Calculations on Zn2As2O7 (C2/c) with r²SCAN with spin–orbit coupling yield a valence spin splitting of 0.00 meV, a valence spin splitting coefficient α of 0.00 eV Å, a conduction spin splitting of 0.00 meV and a conduction spin splitting coefficient α of 0.00 eV Å.
Calculations on Bi2InS4Cl (C2/m) with r²SCAN with spin–orbit coupling yield a valence spin splitting of 0.00 meV, a valence spin splitting coefficient α of 0.00 eV Å, a conduction spin splitting of 0.00 meV and a conduction spin splitting coefficient α of 0.00 eV Å.
Calculations on Cs3KAu2O (Immm) with r²SCAN with spin–orbit coupling yield a valence spin splitting of 0.00 meV, a valence spin splitting coefficient α of 0.00 eV Å, a conduction spin splitting of 0.00 meV and a conduction spin splitting coefficient α of 0.00 eV Å.
Calculations on PdSe6Br2 (P-1) with r²SCAN with spin–orbit coupling yield a valence spin splitting of 0.00 meV, a valence spin splitting coefficient α of 0.00 eV Å, a conduction spin splitting of 0.00 meV and a conduction spin splitting coefficient α of 0.00 eV Å.
With r²SCAN with spin–orbit coupling, we obtain for BaSnI4 (C2/m) a valence spin splitting of 0.00 meV, a valence spin splitting coefficient α of 0.00 eV Å, a conduction spin splitting of 0.00 meV and a conduction spin splitting coefficient α of 0.00 eV Å.
With r²SCAN with spin–orbit coupling, we obtain for MgScInI6 (P312) a valence spin splitting of 9 meV, a valence spin splitting coefficient α of 0.23 eV Å and a conduction spin splitting of 0.00 meV.
Calculations on yttrium sesquitelluride (Y2Te3) (C2/c) with r²SCAN with spin–orbit coupling yield a valence spin splitting of 0.00 meV, a valence spin splitting coefficient α of 0.00 eV Å, a conduction spin splitting of 0.00 meV and a conduction spin splitting coefficient α of 0.00 eV Å.
Calculations on C9H24Cl2N2O (P-1) with r²SCAN with spin–orbit coupling yield a valence spin splitting of 0.00 meV, a valence spin splitting coefficient α of 0.00 eV Å, a conduction spin splitting of 0.00 meV and a conduction spin splitting coefficient α of 0.00 eV Å.